Computed values

Within r2SCAN, HfTaMoTc [#216] is found to have a volume of 16.9 Å³ per atom.
Within r2SCAN, Mg<sub>3</sub>B<sub>5</sub>C [#38] is found to have a volume of 9.1 Å³ per atom.
Na<sub>2</sub>PbNiO<sub>4</sub> [#13] was studied in r²SCAN+U, where its volume equals 11.9 Å³ per atom.
Within r²SCAN+rVV10, MgAl<sub>3</sub>NOF<sub>12</sub> [#1] is found to have a volume of 11.4 Å³ per atom.